According to HSE, Ga on Zr's site next to a vacancy of O in monoclinic ZrO2 in P21/c (charge -2, spin 1/2, on the O site with 3 Zr at a mean 2.09 Å, about C1 symmetry, nucleus: Zr with 7 O at 2.04 to 2.27 Å, 3.46 Å from the atom with the most spin) (remark: hardly checked against measurements for such a metal; the orbital term is left out, and may be large; the isotropic part lacks core polarization) has a ⁹¹Zr dipolar hyperfine term T (A∥ = a_iso + 2T) of 0.72 MHz.